DFT results

r2SCAN with HSE06 band edges run on NaRhZrO4 (Imma), O vacancy, site 8h at 0 0.05 0.25 (remark: further charges may be stable) finished: emission FWHM at 300 K for hole capture in charge state -1 = 0.55 eV
r2SCAN run on titanium aluminum nitride Ti2AlN (R3m, no. 160), neutral vacancy on the Ti sublattice (VTi), Wyckoff position 3a at (0, 0, 0.22), Ti-rich limit finished: unrelaxed formation energy E_f = 3.90 eV, change in net magnetic moment = 0.0 μB
r2SCAN run on thallium copper hafnium selenide TlCuHfSe3 (Cmcm, no. 63), (011) surface, outermost layer Cu, subsurface Se finished: change in distance of the outermost Cu atoms from the slab midplane on relaxation = -0.28 Å
r2SCAN run on gadolinium nickel oxide GdNiO3 (Pnma, no. 62), (121) surface, outermost layer O, subsurface 4 O and Gd finished: change in distance of the outermost O atoms from the slab midplane on relaxation = -0.79 Å